Simulation summary

| Compound | Symmetry | System | Method | Remark | Surface energy σ [J/m²] |
|---|---|---|---|---|---|
| Ba4TiBi4 | P-43n | (210) surface | r²SCAN+rVV10 | may be polar | 0.67 |
| monoclinic Hf$_{2}$N$_{5}$Sc$_{4}$ | C2/m, no. 12 | (131) surface | r2SCAN | - | 1.55 |
| SmAlO3 | Pnma | (120) surface | r2SCAN | - | 1.76 |
| tetragonal CaCdO$_{8}$S$_{2}$ | I-4m2, no. 119 | (100) surface | r2SCAN | - | 0.35 |
| monoclinic Hf$_{9}$N$_{24}$Ta$_{7}$ | P2, no. 3 | (11-1) surface | r2SCAN | - | 1.44 |
| Hf3WOs2N | Fd-3m | (110) surface | r2SCAN | - | 2.87 |
| tetragonal Mg$_{2}$N$_{2}$Rh | I4/mmm, no. 139 | (001) surface | r2SCAN | - | 0.94 |
| orthorhombic Nb$_{2}$S | Cmcm, no. 63 | (011) surface | r²SCAN+D4 | - | 1.90 |
| monoclinic AsFeNi | Pm, no. 6 | (011) surface | r2SCAN | - | 1.11 |
| rhombohedral As$_{7}$Cs$_{4}$Cu$_{12}$O$_{32}$Rb$_{8}$Sb | R3m, no. 160 | (0001) surface | r2SCAN | - | 0.36 |
| orthorhombic B$_{4}$HfNb$_{3}$Re$_{2}$ | Amm2, no. 38 | (102) surface | r2SCAN | - | 3.46 |
| monoclinic ordered BeGeSb$_{0.5}$As$_{1.5}$ | C2, no. 5 | (112) surface | r2SCAN | may be polar | 0.94 |
| LiCaLaWO6 | Pc | (010) surface | r2SCAN | - | 0.85 |
| hexagonal Ba$_{4}$Ca$_{8}$F$_{3}$H$_{21}$ | P-62m, no. 189 | (11-21) surface | r2SCAN | perhaps lowered by a distortion | 0.49 |
| triclinic AsDy$_{15}$O$_{24}$ | P1, no. 1 | (10-1) surface | r2SCAN | - | 1.11 |
| rhombohedral Ca$_{3}$Ge$_{2}$ | R-3, no. 148 | (10-10) surface | r2SCAN | - | 0.74 |
| orthorhombic IrPd$_{2}$SbTe$_{2}$ | Pnma, no. 62 | (013) surface | PBEsol | - | 0.79 |
| tetragonal Cl$_{5}$Cs$_{3}$Mg | I4/mcm, no. 140 | (101) surface | r²SCAN+rVV10 | may be polar | 0.33 |
| trigonal ordered Cu$_{2}$Te$_{0.5}$Se$_{0.5}$ | P3m1, no. 156 | (0001) surface | r2SCAN | - | 0.06 |
| monoclinic GaSi$_{5}$Ta$_{3}$ | C2, no. 5 | (110) surface | r2SCAN | - | 2.26 |
| monoclinic NaSe$_{2}$Si | P2/c, no. 13 | (100) surface | r2SCAN | may be polar | 0.62 |
| monoclinic In$_{3}$Se$_{2}$Te$_{2}$ | C2/m, no. 12 | (201) surface | r²SCAN+rVV10 | - | 0.36 |
| orthorhombic Nb$_{3}$O$_{9}$Pr | Pna2$_{1}$, no. 33 | (100) surface | r2SCAN | - | 1.15 |
| Yb2Hf3O8 | P-1 | (122) surface | r2SCAN | - | 1.02 |